DFT results

Within PBEsol+DMFT at 600 K with U = 5 eV, paramagnetic, Ru2ZnO4 (Fd-3m) (u: 5.0, double counting: following, kelvin: 600) is found to have a DMFT bandgap E_g in the PM phase of 0.0 eV, a mass renormalisation factor within DMFT of 2.3, a Sommerfeld coefficient γ per formula unit from DMFT of 88.0 mJ/(mol K²), a largest PM-state long-lived site magnetic moment along one axis calculated with DMFT of 0.7 μ_B and a largest instantaneous local magnetic moment along one axis from DMFT of 1.39 μ_B.
Within DFT (r2SCAN), AgSiF6 (P21) is found to have a magnetization M of 0.00 Bohr magnetons per atom.